DFT-r2SCAN run on K4MgZnO4 in Pbam, orthorhombic finished: computed band-gap energy = 2.96 eV
DD-r2SCANH run on Na2TiO3 in C2/c, monoclinic finished: computed band-gap energy = 7.01 eV